Calculated properties

Within r2SCAN shifted to the HSE06 gap, CuO8P2Ra2 (C2/m) is found to have a refractive index in the long-wavelength limit of 1.64, an ε_∞ of 2.68, a n(589 nm) of 1.65, a static electronic birefringence of 0.067, a birefringence value (Δn) at λ = 589 nm of 0.084 and an Abbe number V_d of 44.
Sr3Ca2Bi4 (P21/c) was studied in r2SCAN shifted to the HSE06 gap+SOC, where its refractive index in the long-wavelength limit equals 4.02, its ε_∞ equals 16.1, its n(589 nm) equals 3.81, its static electronic birefringence equals 0.614, its birefringence value (Δn) at λ = 589 nm equals 0.244 and its photon energy at which the direct absorption coefficient reaches 1 μm⁻¹ equals 0.41 eV.
rock-salt CaTe (Fm-3m) was studied in r2SCAN+rVV10 shifted to the HSE06 gap, where its refractive index in the long-wavelength limit equals 2.41, its ε_∞ equals 5.83, its n(589 nm) equals 2.58, its photon energy at which the direct absorption coefficient reaches 1 μm⁻¹ equals 3.51 eV, its calculated excess of the optical onset over the energy gap equals 1.22 eV and its photon energy at which the direct absorption coefficient reaches 10 μm⁻¹ equals 3.57 eV.
Within r2SCAN+rVV10 shifted to the HSE06 gap, α-BiI (C2/m) is found to have a refractive index in the long-wavelength limit of 3.14, an ε_∞ of 9.88, a n(589 nm) of 3.84, a static electronic birefringence of 0.304, a birefringence value (Δn) at λ = 589 nm of 0.349 and a photon energy at which the direct absorption coefficient reaches 1 μm⁻¹ of 1.28 eV.
Within r2SCAN shifted to the HSE06 gap, ordered K2CdSn0.5Ge0.5 (Amm2) is found to have a refractive index in the long-wavelength limit of 3.36, an ε_∞ of 11.3, a n(589 nm) of 3.71, a static electronic birefringence of 0.747, a birefringence value (Δn) at λ = 589 nm of 1.947 and a photon energy at which the direct absorption coefficient reaches 1 μm⁻¹ of 0.67 eV.
Within r2SCAN+rVV10 shifted to the HSE06 gap, AcNpRb2Se4 (P2/m) is found to have a refractive index in the long-wavelength limit of 2.22, an ε_∞ of 4.94, a n(589 nm) of 2.45, a static electronic birefringence of 0.210, a birefringence value (Δn) at λ = 589 nm of 0.499 and a photon energy at which the direct absorption coefficient reaches 1 μm⁻¹ of 2.05 eV.
C8H10N2OS (P-1) was studied in r2SCAN+rVV10 shifted to the HSE06 gap, where its refractive index in the long-wavelength limit equals 1.81, its ε_∞ equals 3.26, its n(589 nm) equals 1.86, its static electronic birefringence equals 0.391, its birefringence value (Δn) at λ = 589 nm equals 0.449 and its Abbe number V_d equals 20.
Within r2SCAN+rVV10 shifted to the HSE06 gap, H10N2O8P2 (P2_1/c) is found to have a refractive index in the long-wavelength limit of 1.56, an ε_∞ of 2.42, a n(589 nm) of 1.56, a static electronic birefringence of 0.024, a birefringence value (Δn) at λ = 589 nm of 0.024 and an Abbe number V_d of 89.
Within r2SCAN+rVV10 shifted to the HSE06 gap, C15H16N2O3 (P-1) is found to have a refractive index in the long-wavelength limit of 1.74, an ε_∞ of 3.03, a n(589 nm) of 1.78, a static electronic birefringence of 0.273, a birefringence value (Δn) at λ = 589 nm of 0.317 and an Abbe number V_d of 23.
Within r2SCAN+rVV10 shifted to the HSE06 gap, AsS2 (C2/m) is found to have a refractive index in the long-wavelength limit of 3.47, an ε_∞ of 12.1, a n(589 nm) of 4.52, a static electronic birefringence of 0.995, a birefringence value (Δn) at λ = 589 nm of 2.218 and a photon energy at which the direct absorption coefficient reaches 1 μm⁻¹ of 1.98 eV.
LaBiS3 (P21/c) was studied in r2SCAN+rVV10 shifted to the HSE06 gap, where its refractive index in the long-wavelength limit equals 2.93, its ε_∞ equals 8.57, its n(589 nm) equals 3.29, its static electronic birefringence equals 0.193, its birefringence value (Δn) at λ = 589 nm equals 0.301 and its photon energy at which the direct absorption coefficient reaches 1 μm⁻¹ equals 2.51 eV.
BiCs2Mg2Sb (P4mm) was studied in r2SCAN shifted to the HSE06 gap+SOC, where its refractive index in the long-wavelength limit equals 2.83, its ε_∞ equals 8.03, its n(589 nm) equals 3.49, its static electronic birefringence equals 0.149, its birefringence value (Δn) at λ = 589 nm equals 0.248 and its photon energy at which the direct absorption coefficient reaches 1 μm⁻¹ equals 1.41 eV.
sarcopside-type Ni3O8P2 (P2_1/c) was studied in r2SCAN+U shifted to the HSE06 gap, where its refractive index in the long-wavelength limit equals 1.76, its ε_∞ equals 3.09, its n(589 nm) equals 1.78, its static electronic birefringence equals 0.063, its birefringence value (Δn) at λ = 589 nm equals 0.068 and its Abbe number V_d equals 52.
KO2Yb (P6_3/mmc) was studied in r2SCAN shifted to the HSE06 gap, where its refractive index in the long-wavelength limit equals 1.73, its ε_∞ equals 2.99, its n(589 nm) equals 1.75, its static electronic birefringence equals 0.073, its birefringence value (Δn) at λ = 589 nm equals 0.079 and its Abbe number V_d equals 63.
Within r2SCAN+rVV10 shifted to the HSE06 gap, Cs2NbSeS2 (C2/m) is found to have a refractive index in the long-wavelength limit of 2.11, an ε_∞ of 4.43, a n(589 nm) of 2.30, a static electronic birefringence of 0.231, a birefringence value (Δn) at λ = 589 nm of 0.374 and a photon energy at which the direct absorption coefficient reaches 1 μm⁻¹ of 2.09 eV.
Ba5Bi2OS (P4/mmm) was studied in r2SCAN+rVV10 shifted to the HSE06 gap, where its refractive index in the long-wavelength limit equals 2.79, its ε_∞ equals 7.80, its n(589 nm) equals 3.32, its static electronic birefringence equals 0.011, its birefringence value (Δn) at λ = 589 nm equals 0.328 and its photon energy at which the direct absorption coefficient reaches 1 μm⁻¹ equals 1.06 eV.